Calculated properties

Q: What does DFT (PBEsol) give for vanadium at the Al position in alpha-Al₂O₃ (q = +2)?
A: The smallest eigenvalue of the on-site force-constant matrix of V is 26.8 eV/Å², the intermediate principal on-site spring constant k_mid of vanadium is 33.4 eV/Å² and the on-site force constant of V along the stiffest direction is 33.4 eV/Å².